Computed values

fluorinated bixbyite In2O3(111), with 3.4 F per nm², reaction In* + 3 F* + 3 HCOOH(g) → In vacancy + In(HCOO)3(g) + 3 HF(g) at a top In atom (originally bonded to 3 O and 3 F), 1.78 nm² cell by rev-vdW-DF2//r2SCAN+rVV10 (remark: r2SCAN+rVV10 missed its lab check on which materials etch) => net reaction energy per atom removed 4.25 eV
LaF₃ (0001), reaction La* + 3 F* + HCl(g) → La vacancy + LaF2Cl(g) + HF(g) at a top La atom (originally bonded to 9 F), 1.33 nm² cell by ωB97M-V//r2SCAN+rVV10 (remark: r2SCAN+rVV10 missed its lab check on which materials etch) => net reaction energy per atom removed 6.49 eV
fluorinated monoclinic ZrO2(-111), with 18.0 F per nm², reaction Zr* + 4 F* + 3 SiCl4(g) → Zr vacancy + ZrFCl3(g) + 3 SiFCl3(g) at a top Zr atom (originally bonded to already come out onto the surface, 6.4 Å from its site, and has 6 F), in a rebuilt form of the surface, 1.33 nm² cell by RPBE//r2SCAN+rVV10 (remark: r2SCAN+rVV10 missed its lab check on which materials etch; the surface has many rebuilt forms, and lower ones may exist; the surface is metastable, as it has a lower form) => net reaction energy per atom removed 0.24 eV
F-terminated α-Al₂O₃(0001) (10.2 F/nm²), reaction Al* + 3 F* + Hacac(g) → Al vacancy + AlF2(acac)(g) + HF(g) at a top Al atom (originally bonded to 3 F and 3 O), in a rebuilt form of the surface, 1.37 nm² cell by rev-vdW-DF2//r2SCAN+rVV10 (remark: r2SCAN+rVV10 missed its lab check on which materials etch; the starting site has a lower form; the surface has many rebuilt forms, and lower ones may exist) => net reaction energy per atom removed 2.99 eV
bulk crystalline CuCl (space group F-43m), etch reaction CuCl(s) + 2 CNCH3(g) → CuCl(CNCH3)2(g) by r2SCAN+rVV10 => net reaction energy per atom removed -0.81 eV
fluorinated (101̄0)-oriented wurtzite ZnO, fluorine areal density 11.9×10¹⁴ cm⁻², reaction Zn* + 2 F* + H(Me2amd)(g) → Zn vacancy + ZnF(Me2amd)(g) + HF(g) (Me2amd = N,N'-dimethylacetamidinate) at a top Zn atom (originally bonded to 4 F and 1 O), 1.34 nm² cell by HSE06-D3(BJ)//r2SCAN+rVV10 (remark: r2SCAN+rVV10 missed its lab check on which materials etch; the surface is metastable, as it has a lower form) => net reaction energy per atom removed 2.41 eV
bulk crystalline TiO₂ (space group P42/mnm), etch reaction TiO2(s) + 4 CH3COOH(g) → Ti(CH3COO)4(g) + 2 H2O(g) by r2SCAN+rVV10 => net reaction energy per atom removed 0.33 eV
F-terminated m-HfO₂(1̄11) (18.3 F nm⁻²), reaction Hf* + 4 F* + CH3COOH(g) → Hf vacancy + HfF3(CH3COO)(g) + HF(g) at a top Hf atom (originally bonded to already come out onto the surface, 6.3 Å from its site, and has 6 F), in a rebuilt form of the surface, 1.31 nm² cell by r2SCAN+rVV10 (remark: this method missed its lab check on which materials etch; the surface has many rebuilt forms, and lower ones may exist; the surface is metastable, as it has a lower form) => net reaction energy per atom removed 2.90 eV
CoCl₂ (101̄4), reaction Co* + 2 Cl* + C2H6(g) → Co vacancy + CoCl(C2H5)(g) + HCl(g) at a top Co atom (originally bonded to 5 Cl), 1.49 nm² cell by RPBE//r2SCAN+rVV10 (remark: r2SCAN+rVV10 missed its lab check on which materials etch; another spin state is close in energy) => net reaction energy per atom removed 2.75 eV
amorphous HfF₄ (a-HfF₄), reaction Hf* + 4 F* + 3 SiBr4(g) → Hf vacancy + HfFBr3(g) + 3 SiFBr3(g) at a top Hf atom (originally bonded to 6 F), 1.39 nm² cell by HSE06-D3(BJ)//r2SCAN+rVV10 (remark: r2SCAN+rVV10 missed its lab check on which materials etch; one site of one small amorphous model) => net reaction energy per atom removed 1.83 eV
HfF₄ (100), reaction Hf* + 4 F* + 4 HNMe2(g) → Hf vacancy + Hf(NMe2)4(g) + 4 HF(g) at a top Hf atom (originally bonded to 6 F), 1.52 nm² cell by RPBE//r2SCAN+rVV10 (remark: r2SCAN+rVV10 missed its lab check on which materials etch) => net reaction energy per atom removed 6.02 eV
bulk crystalline AlF₃ (space group R-3c), etch reaction AlF3(s) + 3 H(Me2amd)(g) → Al(Me2amd)3(g) + 3 HF(g) (Me2amd = N,N'-dimethylacetamidinate) by rev-vdW-DF2//r2SCAN+rVV10 (remark: only r2SCAN+rVV10 has a lab check's verdict) => net reaction energy per atom removed 3.76 eV